Calculated properties

[r²SCAN] (100) Sc5SiTe4 surface in I4/m, 13.6 Å film: work function = 3.21 eV
[PBEsol] (100) BCo2ScSi surface in I4mm, 3.6 Å film: work function = 4.24 eV
[PBEsol+DMFT] Al4O7V in Cmcm: largest lasting moment of a d shell in the paramagnet = 2.955 μB, largest instantaneous moment of a d shell = 3.010 μB
[r²SCAN] (110) Pd3Se surface in Cmcm, 4.5 Å film: surface energy = 1.14 J/m2
[BEEF-vdW] ordered HfSe1.4Te0.6 in P3m1, Sn_Hf (site 5 of 5), 1 in 15 (remark: doubtful: it includes the strain energy of another functional's geometry): substitution energy = 2.94 eV
[PBEsol] Al5Ni4Rh in P4/mmm: density of states within about 0.4 eV of the Fermi level = 0.415 states/eV per atom
[r²SCAN] In2MgZr9 in P4/mmm, neutral N_i, 24-atom cell: largest shift of a host atom = 0.066 Å
[SevenNet-0 (machine-learned potential)] Ti3Co2Cu in P-3m1: volume = 13.5 Å³/atom
[HSE06] AgAs2La2O in C2/m: formation energy = -1.85 eV/atom
[SevenNet-0+D3(BJ) (machine-learned potential)] CsF7Sc2 in Cmmm, neutral F_i, 30-atom cell, from the pure elements: formation energy = -0.46 eV
[r2SCAN+D3(BJ)-ATM] AlAs4In6Sb3 in R3m, neutral V_In (site 1 of 6), 42-atom cell (remark: doubtful: the moment doesn't fit the electron count, so bands are partly filled on this k-mesh): net spin moment of the cell = 0.778 μB, largest spin moment on one atom = 0.231 μB
[r²SCAN] (10-11) Ge5Si surface in P-62m, 8.8 Å film, hydrogen-capped: ionization energy = 4.82 eV
[mBEEF] (110) AlGaGe surface in F-43m, 11.0 Å film (remark: doubtful: it includes the strain energy of another functional's geometry): surface energy = 0.71 J/m2
[r²SCAN] AlCo4GaTi2 in P4/mmm, Sn_Al, 1 in 4: density of states within about 0.4 eV of the Fermi level = 0.358 states/eV per atom, spin polarisation near the Fermi level = 68.34 %, net spin moment of the cell = 9.012 μB, largest spin moment on one atom = 0.987 μB
[HSE06] Bi4MgO8 in P-1, neutral V_Bi (site 1 of 3), 26-atom cell, from the pure elements (remark: doubtful: it includes the strain energy of another functional's geometry): formation energy = 6.62 eV
[MACE-MPA-0+D3(BJ) (machine-learned potential)] AlGa2N4Sc in Amm2, neutral Ga_Al, 32-atom cell, from the pure elements: formation energy = 1.76 eV